Computed values

## rhombohedral KAc3P2Te2 [No. 166]
r2SCAN+rVV10 results
mass density: 6.09 g/cc
energy relative to competing phases: 29 meV per atom
cohesive energy per atom: 4.79 eV per atom

## ErPd2Si2 [I4/mmm]
r²SCAN results
mass density: 8.67 g/cc
energy relative to competing phases: -66 meV per atom
density of states at the Fermi energy: 0.43 per eV per atom

## trigonal BiCuTe2 [No. 164]
r2SCAN+rVV10 results
mass density: 7.58 g/cc
energy relative to competing phases: 44 meV per atom
cohesive energy per atom: 3.07 eV per atom

## tetragonal Lu5Pd2Bi [No. 140]
r²SCAN results
mass density: 11.08 g/cc
energy relative to competing phases: -4 meV per atom
cohesive energy per atom: 4.74 eV per atom
density of states at the Fermi energy: 0.51 per eV per atom

## orthorhombic ThTeF2 [No. 59]
r2SCAN+D4 results
mass density: 8.53 g/cc
energy relative to competing phases: 24 meV per atom

## monoclinic Cu2As4S3Cl2 [No. 11]
r2SCAN+rVV10 results
mass density: 4.05 g/cc
energy relative to competing phases: 33 meV per atom
cohesive energy per atom: 3.30 eV per atom

## hexagonal NiCuBe6 [No. 187]
PBE results
mass density: 4.21 g/cc
energy relative to competing phases: 58 meV per atom
cohesive energy per atom: 4.00 eV per atom
density of states at the Fermi energy: 0.29 per eV per atom

## LuAlB2O6 [C2/c]
r²SCAN results
mass density: 6.28 g/cc
energy relative to competing phases: 32 meV per atom
cohesive energy per atom: 6.86 eV per atom

## ThZr2W3Re3 [P-3m1]
r²SCAN results
mass density: 14.99 g/cc
energy relative to competing phases: 98 meV per atom
cohesive energy per atom: 7.23 eV per atom
density of states at the Fermi energy: 0.69 per eV per atom

## orthorhombic YTeBr [No. 63]
r2SCAN+D4 results
mass density: 4.66 g/cc
energy relative to competing phases: 24 meV per atom

## monoclinic Mo3As4 [No. 12]
r²SCAN results
mass density: 7.97 g/cc
energy relative to competing phases: 76 meV per atom
cohesive energy per atom: 4.28 eV per atom
density of states at the Fermi energy: 0.42 per eV per atom

## tetragonal ordered ThNI0.5Cl0.5 [No. 99]
r²SCAN results
mass density: 7.77 g/cc
energy relative to competing phases: 26 meV per atom
cohesive energy per atom: 6.22 eV per atom

## tetragonal ordered Cs1.5Na0.5WO4 [No. 81]
r²SCAN results
mass density: 4.23 g/cc
energy relative to competing phases: 64 meV per atom
cohesive energy per atom: 5.29 eV per atom

## Ba3PtN [P21/c]
r2SCAN+rVV10 results
mass density: 7.09 g/cc
energy relative to competing phases: 56 meV per atom
cohesive energy per atom: 4.19 eV per atom
density of states at the Fermi energy: 0.48 per eV per atom

## hexagonal MoH2 [No. 186]
r2SCAN+rVV10 results
mass density: 7.89 g/cc
energy relative to competing phases: 48 meV per atom
cohesive energy per atom: 3.51 eV per atom
density of states at the Fermi energy: 0.27 per eV per atom

## monoclinic CaMgF4 [No. 15]
r²SCAN results
mass density: 3.18 g/cc
energy relative to competing phases: 36 meV per atom
cohesive energy per atom: 5.22 eV per atom

## hexagonal Ra3ScPo2S3 [No. 193]
r2SCAN+rVV10 results
mass density: 6.80 g/cc
energy relative to competing phases: 21 meV per atom
cohesive energy per atom: 4.57 eV per atom

## monoclinic B4O5S [No. 11]
r2SCAN+rVV10 results
mass density: 2.12 g/cc
energy relative to competing phases: 46 meV per atom
cohesive energy per atom: 6.44 eV per atom

## rhombohedral Mg2P2Se6 [No. 148]
r2SCAN+rVV10 results
mass density: 4.06 g/cc
cohesive energy per atom: 3.42 eV per atom

## Nd2CuAgPb2 [P3m1]
PBEsol results
mass density: 9.95 g/cc
density of states at the Fermi energy: 0.17 per eV per atom

## cubic CuZn3Te4 [No. 215]
PBE results
mass density: 5.62 g/cc
energy relative to competing phases: 35 meV per atom
cohesive energy per atom: 2.40 eV per atom
density of states at the Fermi energy: 0.45 per eV per atom

## YCI [C2/m]
r2SCAN+rVV10 results
mass density: 5.14 g/cc
energy relative to competing phases: -23 meV per atom
cohesive energy per atom: 5.56 eV per atom
density of states at the Fermi energy: 0.33 per eV per atom

## tetragonal La2MoO6 [No. 121]
r²SCAN results
mass density: 5.23 g/cc
energy relative to competing phases: 84 meV per atom
cohesive energy per atom: 6.49 eV per atom

## La2RuPdGe2 [Pmmn], no spin
r2SCAN+rVV10 results
mass density: 7.87 g/cc
cohesive energy per atom: 5.51 eV per atom
density of states at the Fermi energy: 0.412 per eV per atom